Calculated properties

r²SCAN+rVV10 predicts that a free-standing (-111) slab of monoclinic (P21/c) HfO2 with 5 cation layers (H2O adsorbed on both faces, 1 per 44 Å² on each) (remark: not checked against measurements) has a layer-averaged cation Bader charge (cation layer 1 from the surface, mean of top and bottom) of 2.65 e, a layer-averaged cation Bader charge (cation layer 2 from the surface, mean of top and bottom) of 2.66 e and a layer-averaged cation Bader charge (cation layer 3 from the surface, mean of top and bottom) of 2.65 e.
r²SCAN+rVV10 predicts that a freestanding ZrO2 membrane with (010) faces and 4 cation layers, derived from the centrosymmetric Pbcn polymorph (orientation given in the axes of a 5.0 × 5.6 × 5.2 Å cell, both faces clean) (remark: not checked against measurements; the Pbcn crystal isn't quite a minimum; it may have no barrier to the lower form; only metastable) has a layer-averaged cation Bader charge (cation layer 1 from the surface, mean of top and bottom) of 2.56 e and a layer-averaged cation Bader charge (cation layer 2 from the surface, mean of top and bottom) of 2.69 e.
r²SCAN+rVV10 gives a vacuum-separated Hf0.5Zr0.5O2 (011) slab containing 4 cation planes and constructed from the non-centrosymmetric orthorhombic structure (space group Pca2_1) (polar c axis, layer-by-layer Hf/Zr ordering, no adsorbates) (remark: not checked against measurements; it may have no barrier to the lower form; only metastable) a mean QTAIM charge of the cations in cation plane 1 from the surface at the positive end of the polarization of 2.57 e, a mean QTAIM charge of the cations in cation plane 2 from the surface at the positive end of the polarization of 2.64 e, a mean QTAIM charge of the cations in cation plane 3 from the surface at the positive end of the polarization of 2.64 e and a mean QTAIM charge of the cations in cation plane 4 from the surface at the positive end of the polarization of 2.61 e.